Calculated properties

Compound  Symmetry  System  Functional  Remark  Result  measured
Mo1 Si4 Ti3  Pmmm, orthorhombic  +1.5% biaxial strain in the (001) plane  SOGGA  -  electronic density of states near the Fermi level (within about 0.2 eV) 0.606 states/eV per atom; strain energy E_s 3.359 meV per atom; avg. in-plane stress (+ = tension) 2.696 GPa  -
MnNi6Hg  P-6m2  -  DFT (r2SCAN)  -  electronic density of states near the Fermi level (within about 0.2 eV) 0.745 states/eV per atom; spin polarisation near the Fermi level -56.50 %; maximum atom-resolved spin moment 3.808 μ_B  -
Hf2 N5 Nb1 Zr2  R-3m, rhombohedral  on the lattice of Hf2Ti2NbN5  hybrid DFT (HSE06)  doubtful  electronic density of states near the Fermi level (within about 0.2 eV) 0.246 states/eV per atom  -
S4 Sn3 Te2  P3m1, trigonal  on the lattice of Mo3S4Te2  r2SCAN+D3(BJ)  -  electronic density of states near the Fermi level (within about 0.2 eV) 0.275 states/eV per atom  -
Ca6 Eu1  R-3, rhombohedral  +2.4% biaxial strain in the (0001) plane  hybrid DFT (HSE06)  doubtful: the average over energy may be far from the value at the Fermi level itself, and can even change the other way  electronic density of states near the Fermi level (within about 0.2 eV) 1.003 states/eV per atom  -
C3 Cr5 Ga2  R-3m, rhombohedral  at 8 GPa  DFT (PBEsol)  -  electronic density of states near the Fermi level (within about 0.2 eV) 0.922 states/eV per atom  -
C1 Mo1 N1 Zr1  R3m, rhombohedral  at 12 GPa  WC  -  electronic density of states near the Fermi level (within about 0.2 eV) 0.358 states/eV per atom; Fermi velocity averaged over the Fermi surface 5.181 10⁵ m/s  -
Co3 Ni3 Pt2  R3m, rhombohedral  -  DFT (r2SCAN)  -  electronic density of states near the Fermi level (within about 0.2 eV) 0.990 states/eV per atom; spin polarisation near the Fermi level -70.50 %; maximum atom-resolved spin moment 2.042 μ_B  -
HfCo2NiSi5  P3m1  -1.6% uniaxial strain along [0001]  DFT (PBEsol)  -  electronic density of states near the Fermi level (within about 0.2 eV) 0.401 states/eV per atom; strain energy E_s 1.641 meV per atom; σ (uniaxial, tension positive) -2.119 GPa  -
CaC2-type YC2  -  +1% uniaxial strain along [110]  TM  -  electronic density of states near the Fermi level (within about 0.2 eV) 0.259 states/eV per atom; Fermi velocity averaged over the Fermi surface 9.179 10⁵ m/s  -
La1 Sn1 Zr2  Cmcm, orthorhombic  -  DFT (r2SCAN)  -  electronic density of states near the Fermi level (within about 0.2 eV) 0.920 states/eV per atom; Hill-averaged shear modulus G_H 30.84 GPa; Young's modulus (Voigt–Reuss–Hill average) 80.05 GPa; Poisson's ratio (Voigt–Reuss–Hill average) 0.298; longitudinal wave velocity of the polycrystalline aggregate 4.061 km/s; polycrystalline transverse sound velocity 2.179 km/s  -
Ag2 Cd2 Ga1 In1  Pm, monoclinic  +3.6% biaxial strain in the (001) plane, other dimensions held  DFT (PBEsol)  -  electronic density of states near the Fermi level (within about 0.2 eV) 0.321 states/eV per atom; strain energy E_s 19.99 meV per atom; avg. in-plane stress (+ = tension) 4.112 GPa  -
Ag3 Au3 Cu1 In3  P3m1, trigonal  on the lattice of CuNi3Au3In3  v2-sregTM  -  electronic density of states near the Fermi level (within about 0.2 eV) 0.315 states/eV per atom  -
Mg1 Pb2 S4 Zn1  Pmmm, orthorhombic  on the lattice of Pb2MgZnSe4  DFT (r2SCAN)  -  electronic density of states near the Fermi level (within about 0.2 eV) 0.101 states/eV per atom  -
NbNi  P4/mmm  on the lattice of NbPd  r2SCAN-L  -  electronic density of states near the Fermi level (within about 0.2 eV) 1.044 states/eV per atom; Fermi velocity averaged over the Fermi surface 3.710 10⁵ m/s; maximum atom-resolved spin moment 0.024 μ_B  -
Ga1 Ge1 Mn1  P4/nmm, tetragonal  -1% biaxial strain in the (001) plane  DFT (r2SCAN)  -  electronic density of states near the Fermi level (within about 0.2 eV) 0.350 states/eV per atom; spin polarisation near the Fermi level 51.41 %; maximum atom-resolved spin moment 2.542 μ_B  unstrained Ga1 Ge1 Mn1 (Cu2Sb type, P4/nmm): ordered moment = 1.66 μB (for Mn, M(I) site)